DFT results

At the DFT (LDA) level, α-Ta3Ge shows a G-modulus of 80 GPa and an E-modulus of 215 GPa.
At the DFT (r2SCAN) level, Ca13Nb3Si8O36 [P1] shows a G-modulus of 54 GPa and an E-modulus of 138 GPa.
At the DFT (r2SCAN) level, Cu2CdSnSe3S [Cm] shows a G-modulus of 23 GPa and an E-modulus of 61 GPa.
According to DFT (r2SCAN), EuOBr [P4/nmm] has a G-modulus of 21 GPa and an E-modulus of 52 GPa.